{"compound": "Sn3Si2GeC6", "space_group": "Cm, no. 8", "method": "PW91", "remark": "doubtful: it includes the strain energy of another functional's geometry", "alloy formation enthalpy from the R3m parent compounds SnSiC2 and SnGeC2 [meV/atom]": -2.257}